First-principles data

trigonal Au1 Bi1 Pb1 [P3m1] was studied in HSE06, where its calculated band gap equals 0.00 eV.
hexagonal H1 I2 Lu1 [P6$_3$/mmc] was studied in PBEsol+D3(BJ), where its calculated smallest direct gap equals 3.045 eV.
monoclinic K1 O1 Tl1 [C2/m] was studied in mBJ, where its hole mass (harmonic mean over directions) equals 1.578 m_e.
monoclinic Al2 Li5 [C2/c] was studied in r2SCAN, where its density of states within about 0.4 eV of the Fermi level equals 0.304 states/eV per atom.
Within vdW-DF3-opt1, orthorhombic Mo1 Si1 Zr1 [Pnma] is found to have a density of states within about 0.4 eV of the Fermi level of 0.485 states/eV per atom.
Within PET-MAD-S 1.6 (machine-learned potential), YZnIn [P-62m] is found to have a bulk modulus of 67 GPa.
Within r2SCAN, IrCu4Al2 [R-3m] is found to have a density of states within about 0.2 eV of the Fermi level of 0.334 states/eV per atom.
HfMnIrGe [F-43m] (on the lattice of TiMnIrGe) was studied in PBEsol (remark: doubtful), where its mean electron mass equals 1.25 electron masses.
Within r2SCAN, orthorhombic Bi1 Cu2 O2 Se2 Y1 [Cmm2] (Cmm2 order) is found to have an energy of formation of -1.48 eV per atom.
Within r²SCAN+D4, triclinic C$_8$H$_6$Br$_4$ [P$\bar{1}$] (remark: doubtful) is found to have a hole mass (harmonic mean over directions) of 2.366 m_e.
KAuCdS2 [P2/c] was studied in PBEsol, where its volume equals 25.3 Å³ per atom.
tetragonal barium tungsten oxide (-2.25% biaxial strain in the (001) plane, other dimensions held) was studied in PBEsol, where its calculated smallest direct gap equals 4.763 eV.